Calculated properties

r2SCAN+rVV10 predicts that triclinic KBi2Cl7 (space group No. 2) has a formation energy of -1.5 eV atom⁻¹. r2SCAN predicts that cubic Ce3CBi (space group No. 221) has a formation energy of -0.6 eV atom⁻¹.